Crystal & Space group & Case & Theory & Remark & Substitution energy E$_{sub}$ [eV] \\
\hline
RuCu$_3$Al$_6$ & P3m1, trigonal & substitutional Pb impurity at the Al site (PbAl) (site 1 of 6), sublattice concentration 1/18 & PET-OMAD-S (machine-learned potential) & - & 1.68 \\
A15 W$_3$Si & Pm-3n, cubic & substitutional Zn impurity at the Si site (ZnSi), sublattice concentration 1/8 & r2SCAN & - & 0.61 \\
FeAl$_6$ & Cmcm, orthorhombic & substitutional Zn impurity at the Al site (ZnAl) (site 2 of 3), sublattice concentration 1/24 & optB88-vdW & doubtful: it includes the strain energy of another functional's geometry & -0.05 \\
Ti$_3$TaC & C2/m, monoclinic & substitutional P impurity at the C site (PC), sublattice concentration 1/6 & r²SCAN+SOC & doubtful: it includes the strain energy of another functional's geometry & 0.53 \\
BiSb$_3$Te$_3$ & C2/m, monoclinic & substitutional S impurity at the Te site (STe) (next to 3 Sb), sublattice concentration 1/18 & HSE06+D3(BJ) & - & -0.04 \\
PtPd$_3$Ga$_4$ & R3, rhombohedral & substitutional Au impurity at the Pd site (AuPd), sublattice concentration 1/12 & LDA & doubtful: it includes the strain energy of another functional's geometry & 0.81 \\
orthorhombic lanthanum lutetium oxide & - & substitutional Sr impurity at the La site (SrLa), sublattice concentration 1/8 & r2SCAN & - & 3.66 \\
Hf$_2$RhAl$_3$ & R-3m, rhombohedral & substitutional Ni impurity at the Rh site (NiRh), sublattice concentration 1/4 & HSE06 & - & 1.29 \\
Ti2MnIr2CoAl2 & P-4m2 & Zn substituting for Mn, 1 in 4 & PET-OMat-S (machine-learned potential) & - & 0.64 \\
CaPd$_6$Sn$_6$ & C2/m, monoclinic & substitutional In impurity at the Sn site (InSn) (site 2 of 3), sublattice concentration 1/12 & LDA & doubtful: it includes the strain energy of another functional's geometry & -0.07 \\
La5AlSe8 & I-4 & P substituting for Se (site 1 of 2), 1 in 16 & PBEsol & doubtful & 1.15 \\
In8P5Sb3 & P1 & As substituting for Sb (site 1 of 3), 1 in 6 & r2SCAN & - & -0.44 \\
Nb8Fe2PdSb4 & C2 & Hf substituting for Nb, 1 in 16 & HSE06 & - & -0.34 \\
AgGa$_2$AsSe$_2$ & I-4m2, tetragonal & substitutional Ge impurity at the Ga site (GeGa), sublattice concentration 1/10 & r²SCAN+D3(BJ) & - & 1.71 \\
L12 Pt$_3$Ag & - & substitutional Si impurity at the Ag site (SiAg), sublattice concentration 1/8 & r2SCAN & - & -1.06 \\
CsSr2Nb3O10 & P4/mmm & Ir substituting for Nb (6-fold site), 1 in 6 & PBEsol & - & 7.35 \\
calcium tellurate & P2/c, monoclinic & substitutional Sb impurity at the Ca site (SbCa), sublattice concentration 1/8 & HSE06 & - & 6.78 \\
Pd$_2$AgSn$_4$ & R-3m, rhombohedral & substitutional Sb impurity at the Sn site (SbSn) (10-fold site), sublattice concentration 1/16 & vdW-DF-cx & doubtful: it includes the strain energy of another functional's geometry & 0.25 \\
TiMnCu4Ga2 & P4/mmm & Ag substituting for Ti, 1 in 4 & r²SCAN+rVV10 & - & 1.55 \\
triclinic CaGe$_2$O$_5$ & - & substitutional W impurity at the Ge site (WGe) (site 2 of 3), sublattice concentration 1/12 & PBEsol & - & 0.40 \\
MgSn$_4$Te$_5$ & C2/m, monoclinic & substitutional In impurity at the Sn site (InSn) (site 2 of 2), sublattice concentration 1/12 & rev-vdW-DF2 & doubtful: it includes the strain energy of another functional's geometry & 0.09 \\
wurtzite gallium nitride & P6$_3$mc, hexagonal & substitutional Zr impurity at the Ga site (ZrGa), sublattice concentration 1/18 & r2SCAN & - & 0.13 \\
ScZn$_2$BiO$_6$ & R3, rhombohedral & substitutional Au impurity at the Zn site (AuZn) (site 2 of 2), sublattice concentration 1/8 & PBEsol & - & 4.69 \\
B8 magnesium telluride & - & substitutional P impurity at the Te site (PTe), sublattice concentration 1/24 & PET-OMAD-S+D3(BJ) (machine-learned potential) & - & 1.19 \\
Mg$_6$Rh$_2$Pd & P-3m1, trigonal & substitutional Sn impurity at the Mg site (SnMg) (next to 3 Mg, 1 Pd and 3 Rh), sublattice concentration 1/24 & optB88-vdW & doubtful: it includes the strain energy of another functional's geometry & -0.02 \\
ScIn4N5 & Cm & Al substituting for In (site 4 of 4), 1 in 12 & SCAN+rVV10 & doubtful: it includes the strain energy of another functional's geometry & -2.87 \\
PdNiGa & P4/nmm, tetragonal & substitutional Ge impurity at the Ga site (GeGa), sublattice concentration 1/8 & PBEsol & - & -0.25 \\
Ca2AuAg & Fm-3m & Pb substituting for Au, 1 in 8 & PET-MAD-S 1.6 (machine-learned potential) & - & 0.04 \\
gallium(III) sulfide & I4$_1$md, tetragonal & substitutional Ge impurity at the Ga site (GeGa), sublattice concentration 1/16 & LDA & doubtful: it includes the strain energy of another functional's geometry & 1.94 \\
LaNbO4 & I41/a & As substituting for Nb, 1 in 10 & SevenNet-0 (machine-learned potential) & - & 4.38 \\
LaCuCdAs$_2$ & P3m1, trigonal & substitutional Mg impurity at the Cu site (MgCu), sublattice concentration 1/6 & WC & doubtful: it includes the strain energy of another functional's geometry & -0.85 \\
calcium orthostannate & Pbam, orthorhombic & substitutional Pb impurity at the Sn site (PbSn), sublattice concentration 1/4 & optB88-vdW & doubtful: it includes the strain energy of another functional's geometry & 2.40 \\